DFT (PBE) predicts that wurtzite InAs (P63mc) (-2% uniaxial strain along [1-100]) has a lattice constant a of 4.312 Å, a lattice constant c of 7.197 Å, a density of 5.364 g/cm³, a mean distance to the nearest neighbour of 2.660 Å, a shortest distance from As to its first shell of neighbours of 2.660 Å and a longest distance from As to its first shell of neighbours of 2.685 Å. Experimentally, unstrained InAs (F-43m) has a density of 5.66 g/cm³ (300 K). Experimentally, unstrained InAs (wurtzite, P63mc) has a = 4.274 Å. r2SCAN+D3(BJ) predicts that HfSnS4 (P-3m1) (+0.8% uniaxial strain along [11-20]) has a lattice constant a of 3.641 Å, a lattice constant c of 11.79 Å, a density of 5.195 g/cm³, a mean distance to the nearest neighbour of 2.547 Å, a shortest distance from S to its first shell of neighbours of 2.536 Å and a longest distance from S to its first shell of neighbours of 2.570 Å. DFT (PBE) gives alpha-cristobalite SiO2 (P41212) a lattice constant a of 5.091 Å, a lattice constant c of 7.110 Å, a density of 2.165 g/cm³, a mean distance to the nearest neighbour of 1.625 Å, a shortest distance from Si to its first shell of neighbours of 1.625 Å and a longest distance from Si to its first shell of neighbours of 1.625 Å. Experiment gives it a = 4.97, c = 6.93 Å (low cristobalite) and a density of 2.26 g/cm³ (cristobalite, X-ray density, phase in fly ash sintered at 1200 C, X-ray diffraction). DFT (PBE) gives NiAs-type FeSe a lattice constant a of 3.835 Å, a lattice constant c of 5.026 Å, a density of 6.995 g/cm³ and a mean distance to the nearest neighbour of 2.529 Å. In the lab, FeSe (P63/mmc) shows a = 3.617, c = 5.88 Å (NiAs type) and a density of 6.7 g/cm³ (hexagonal, 298 K). PBE+D3(BJ) gives rhombohedral Sb2STe2 (R3m) a lattice constant a of 4.144 Å, a lattice constant c of 28.68 Å, a density of 6.199 g/cm³, a mean distance to the nearest neighbour of 2.899 Å, a shortest distance from Sb to its first shell of neighbours of 2.731 Å and a longest distance from Sb to its first shell of neighbours of 3.186 Å. DFT (PBE) gives monoclinic RuCo3Si8 (C2/m) (external pressure of 20 GPa) a lattice constant a of 12.39 Å, a lattice constant b of 3.691 Å, a lattice constant c of 6.518 Å, a density of 5.652 g/cm³, a mean distance to the nearest neighbour of 2.258 Å and a shortest distance from Ru to its first shell of neighbours of 2.367 Å. DFT (PBE) predicts that trigonal ScAlN2 (P3m1) (external pressure of 12 GPa) has a lattice constant a of 3.294 Å, a lattice constant c of 4.997 Å, a density of 3.535 g/cm³, a mean distance to the nearest neighbour of 1.914 Å, a shortest distance from Sc to its first shell of neighbours of 1.989 Å and a longest distance from Sc to its first shell of neighbours of 2.120 Å. DFT (PBEsol) gives MgAgAs-type HfNiSn a lattice constant a of 6.034 Å, a density of 10.76 g/cm³ and a mean distance to the nearest neighbour of 2.613 Å. As measured, HfNiSn (F-43m) has a = 6.083 Å (AgAsMg type, powder) and a density of 10.5 g/cm³ (AgAsMg type, powder, X-ray density).